DFT results

Zr2SnSSe5 in P3m1
functional: GAM
theoretical band gap: 0.44 eV